First-principles data

compound & symmetry & method & result \\
\hline
FeAuAl2 intermetallic & #123 & r²SCAN & magnitude of the Fe spin magnetic moment with spin-orbit coupling 1.48 Bohr magnetons \\
yttrium niobium oxide Y5Nb2O12 & #12 & r²SCAN & energy offset ΔE to the next same-spin valence band 2.07 eV \\
rubidium sodium lithium sulfide Rb2NaLiS2 & #72 & HSE & computed min. direct gap 3.76 eV; computed energy gap including spin-orbit interaction 3.66 eV \\
magnesium rhodium phosphide Mg3Rh5P2 & #127 & r²SCAN & imaginary part of the dielectric constant due to interband transitions at 3 eV 8.7; imaginary part of the dielectric constant due to interband transitions at 5 eV 7.9 \\